Simulation summary

Within rev-vdW-DF2, gaseous Ti2(C6H15NSi)2(NMe2)4 (C6H15NSi has SMILES CC[Si]([N-2])(CC)CC) (from the crystal with space group P21/c, 2 formula units per primitive cell) is found to have a dipole moment of 0.00 D, a lowest harmonic wavenumber of 32 cm-1, a mean Ti-N bond length of 1.926 Å and a mean bridged Ti-Ti distance of 2.798 Å.
Within HSE, an O vacancy near the interface of amorphous HfO2 on amorphous InGaZnO4 (6.3 Å into the amorphous InGaZnO4 from interface 1) (remark: one site in one model; the glass itself may hold the carrier; a nearby site is lower; a lower state of another sort isn't counted; includes a wider rearrangement of the stack; a lower structure may be missing; this method missed its lab check) is found to have a transition level above valence band of amorphous InGaZnO4 (+2/0) of 2.40 eV.
Within r2SCAN-D4//ωB97X-D3(BJ), dissociative ionization of gaseous Pd(PF3) by electron impact yielding Pd⁺ + PF3 + 2 e⁻ (remark: not checked against measurements) is found to have a thermochemical threshold energy at 0 K of 10.77 eV.
free-standing ML TiS3 with O incorporated on an interior S lattice site was studied in dielectric-dependent range-separated hybrid r2SCAN, where its most stable charge with Fermi level in mid gap equals 0.00 e and its only stable charge equals 0.00 e.